DFT results

Crystal; Space group; System; Method; Remark; Result
GaCuTi4C2; P-6m2; -; PBEsol; -; atomic volume 13.0 A^3/atom
Pd3Zn6IrRu2; Cmmm; -; r2SCAN; -; heat of formation -0.30 eV atom⁻¹
Sc3As2Se; Immm; -; r2SCAN; -; lowest zone-center optical phonon frequency (negative if imaginary) 116.2 cm^-1
ordered AgBr0.5I0.5Cl; P1; -; r²SCAN+D3(BJ); -; atomic volume 27.4 A^3/atom
SnSi5C6; P3m1; under biaxial strain of -0.8% in the (0001) plane; PET-OMat-S+D3(BJ) (machine-learned potential); -; "average κ_L at 300 K 151.1 W/(m·K); κ_L (⊥ c, 300 K) 194.8 W/(m·K); lattice thermal conductivity κ_L along c at 300 K 63.62 W/(m·K); isotropic average of the lattice thermal conductivity tensor at 300 K in the absence of isotopic disorder 186.8 W/(m·K)"
CuMgBa2; R3m; -; r2SCAN; -; calculated E_g 0.00 eV
ordered CsBeBr2.5Cl0.5; Cm; -; PBEsol; -; ε_s 6.0
CuSrGe; P6_3/mmc; under biaxial strain of +1.6% in the (11-20) plane; r2SCAN; -; ε_zz (z normal to the (11-20) plane) -1.211 %
ordered CaGa0.5Al0.5; R3m; -; HSE06+D3(BJ); -; "DOS within ~0.2 eV of E_F 0.368 states/eV per atom; average v_F 4.565 10⁵ m/s; G_H 22.05 GPa; VRH-averaged elastic modulus E 53.39 GPa; elastic stiffness coefficient c11 100.9 GPa; elastic stiffness coefficient c12 18.68 GPa"
Cu2Si; Fm-3m; lattice fixed to that of Cu2Ge; HSE06; without LO-TO splitting; maximum zone-center phonon frequency (no LO-TO splitting) 271 cm^-1
Cr4MnCaSe8; F-43m; -; B3PW91; -; magnetic moment per atom 1.21 μB per atom
WNb3Ta2C6; P3m1; -; v2-sregTM; -; DOS within ~0.4 eV of E_F 0.377 states/eV per atom
Al2AgNaS4; I-4; -; PBEsol; -; "elastic stiffness coefficient c13 50.45 GPa; elastic stiffness coefficient c33 56.83 GPa; elastic stiffness coefficient c44 23.25 GPa; VRH Poisson's ratio 0.369; longitudinal wave velocity of the polycrystalline aggregate 5.097 km/s; transverse elastic wave velocity in the polycrystal 2.324 km/s"
Al2CuCo; P4/mmm; -; SCAN; doubtful: it includes the strain energy of another functional's geometry; heat of formation -0.46 eV atom⁻¹
Ni2Pt2W; C2/m; -; r2SCAN; -; DOS within ~0.2 eV of E_F 0.734 states/eV per atom
Sn3Ge3S3TeSe2; Cm; -; CAM-B3LYP; -; calculated E_g 2.79 eV